ωB97M-V//ωB97X-D3(BJ) gives the gas-phase protolysis Cu(iPr-amd) + CH3CH(CH3)OH → Cu(CH3CH(CH3)O) + HiPr-amd (HiPr-amd: N,N'-diisopropylacetamidine, iPr-amd: N,N'-diisopropylacetamidinate) (remark: this method missed its lab check on transition metals' reaction enthalpies) a reaction enthalpy ΔHr (298 K) of 50.1 kJ/mol, a free enthalpy of reaction ΔrG at 100 °C and 1 bar of 47.8 kJ/mol, a free enthalpy of reaction ΔrG at 200 °C and 1 bar of 47.3 kJ/mol, a free enthalpy of reaction ΔrG at 300 °C and 1 bar of 46.9 kJ/mol and a free enthalpy of reaction ΔrG at 400 °C and 1 bar of 46.5 kJ/mol. PW6B95-D3(BJ)//ωB97X-D3(BJ) gives the gas-phase proton-transfer reaction WH2F4 + H2 → WH3F3 + HF (remark: the same calculation in ωB97M-V missed its lab check on transition metals' reaction enthalpies) a reaction enthalpy ΔHr (298 K) of 78.4 kJ/mol. r2SCAN-D4//ωB97X-D3(BJ) predicts that the gas-phase ligand exchange AlH(CH3)2 + Si(CH3)3(N(CH3)2) → AlH(N(CH3)2)(CH3) + Si(CH3)4 (remark: not checked against measurements) has a reaction enthalpy ΔHr (298 K) of -46.9 kJ/mol. ωB97M-V//ωB97X-D3(BJ) predicts that the gas-phase reaction Mo(MeCp)(CO)(NO) + Si(OH)3(Si(OH)3) → Mo(Si(OH)3)2(MeCp)(CO)(NO) (second reactant: a molecular model of an oxygen vacancy, which is an Si-Si bond; surface modeled: silica) (remark: not checked against measurements) has a reaction enthalpy ΔHr (298 K) of -209.5 kJ/mol, a free enthalpy of reaction ΔrG at 100 °C and 1 bar of -121.9 kJ/mol, a free enthalpy of reaction ΔrG at 200 °C and 1 bar of -98.4 kJ/mol, a free enthalpy of reaction ΔrG at 300 °C and 1 bar of -75.0 kJ/mol and a free enthalpy of reaction ΔrG at 400 °C and 1 bar of -51.7 kJ/mol. CCSD(T)//ωB97X-D3(BJ) gives the gas-phase ligand exchange IrCl(CO)3 + Si2H6 → IrH(CO)3 + SiH3SiH2Cl (remark: not checked against measurements) a reaction enthalpy ΔHr (298 K) of -11.8 kJ/mol. ωB97M-V//ωB97X-D3(BJ) predicts that ZrF4 + SiHCl3 → Zr(SiCl3)F3 + HF (silylation, gas phase) (remark: not checked against measurements; an atom bridges the metal and another atom in the product) has a reaction enthalpy ΔHr (298 K) of 217.7 kJ/mol, a free enthalpy of reaction ΔrG at 100 °C and 1 bar of 218.6 kJ/mol, a free enthalpy of reaction ΔrG at 200 °C and 1 bar of 219.7 kJ/mol, a free enthalpy of reaction ΔrG at 300 °C and 1 bar of 220.9 kJ/mol and a free enthalpy of reaction ΔrG at 400 °C and 1 bar of 222.0 kJ/mol. r2SCAN-D4//ωB97X-D3(BJ) predicts that the gas-phase abstraction Al(N(CH3)2)3 + H → Al(CH3NCH2)(N(CH3)2)2 + H2 has a reaction enthalpy ΔHr (298 K) of -68.2 kJ/mol. ωB97M-V//ωB97X-D3(BJ) gives HfF4 + Ga(CH3)3 → Hf(CH3)F3 + Ga(CH3)2F (gas-phase ligand exchange) (remark: not checked against measurements) a reaction enthalpy ΔHr (298 K) of 81.5 kJ/mol, a free enthalpy of reaction ΔrG at 100 °C and 1 bar of 72.8 kJ/mol, a free enthalpy of reaction ΔrG at 200 °C and 1 bar of 70.3 kJ/mol, a free enthalpy of reaction ΔrG at 300 °C and 1 bar of 67.7 kJ/mol and a free enthalpy of reaction ΔrG at 400 °C and 1 bar of 65.1 kJ/mol. PW6B95-D3(BJ)//ωB97X-D3(BJ) gives the homogeneous gas reaction AlH(CH3)2 + GeH2 → Al(GeH3)(CH3)2 (bond insertion) a reaction enthalpy ΔHr (298 K) of -183.7 kJ/mol. CCSD(T)//ωB97X-D3(BJ) gives the gas-phase proton-transfer reaction Ti(OH)3Cl + H2O → Ti(OH)4 + HCl (remark: the same calculation in ωB97M-V missed its lab check on transition metals' reaction enthalpies) a reaction enthalpy ΔHr (298 K) of 32.1 kJ/mol. PW6B95-D3(BJ)//ωB97X-D3(BJ) predicts that the gas-phase protolysis ScCp2Cl + CH3CH2OH → Sc(CH3CH2O)Cp2 + HCl (remark: the same calculation in ωB97M-V missed its lab check on transition metals' reaction enthalpies) has a reaction enthalpy ΔHr (298 K) of 52.3 kJ/mol. PW6B95-D3(BJ)//ωB97X-D3(BJ) gives NbHCl4 + AlH3 → NbH2Cl3 + AlH2Cl (gas-phase ligand exchange) (remark: not checked against measurements) a reaction enthalpy ΔHr (298 K) of -28.5 kJ/mol.